| Compound | Case | Method | WBI(B–O_leaving) | q$_{IAO}$(central B) [e] | q$_{IAO}$(leaving O) [e] |
|---|---|---|---|---|---|
| second intermediate in the aqueous cleavage of the B-O bond of BF2-OSi(OH)3 (a cluster model of borosilicate glass) by HF with HCl | 3 further explicit waters, etchant at 1 mol/L, its parts already together, associative path; at this point: adduct | ωB97M-V/SMD//B3LYP-D4 | 0.60 | 1.09 | -0.76 |
| third transition state in the aqueous cleavage of the B-O bond of B(OH)2-OSi(OH)3 (a cluster model of borosilicate glass) by HF | 6 further explicit waters, etchant at 1 mol/L, associative path; at this point: B-O breaks | ωB97M-V/SMD//B3LYP-D4 | 0.29 | 0.99 | -0.83 |